First-principles data

crystal & space group & theory & formation enthalpy [eV/atom] \\
\hline
Cd$_{8}$NaCsP$_{6}$ & Pmmm, no. 47 & MACE-MPA-0 (machine-learned potential) & -0.13 \\